First-principles data

Q: What does DFT (PBE) give for YHfN2 (P4/mmm)?
A: The calculated band-gap energy is 0.00 eV.

Q: What does DFT (PBEsol) give for Pb₂SnNb₃O₉ (P3̄m1) (-1% [112̄0] uniaxial strain)?
A: The calculated band-gap energy is 0.00 eV.

Q: What does DFT (PBE) give for WNb3Si4 (Pm)?
A: The density ρ is 7.807 g cm⁻³, the average distance from each atom to its closest neighbor is 2.539 angstrom, the lattice parameter along the a axis is 4.929 angstrom, the b is 3.983 angstrom, the lattice parameter c is 6.229 angstrom and the interaxial angle β in the conventional cell is 90.82 degrees.

Task: estimate the DFT (r2SCAN) result for AuCoSn2 (P3m1) (+0.5% biaxial strain in the (0001) plane).
Answer: lattice parameter along the a axis 4.129 angstrom, lattice parameter c 15.86 angstrom, density ρ 10.49 g cm⁻³, average distance from each atom to its closest neighbor 2.596 angstrom, shortest Co–X distance (X in the first shell) 2.383 angstrom and distance from cobalt to the furthest atom in its first coordination sphere 2.672 angstrom